{"compound": "zirconium germanate", "space_group": "#65", "system": "at p = 4 GPa", "method": "r2SCAN meta-GGA", "calculated band gap [eV]": 2.02}
{"compound": "Cd2MgSe5Zn2", "space_group": "#44", "method": "r2SCAN meta-GGA", "K_0 [GPa]": 56}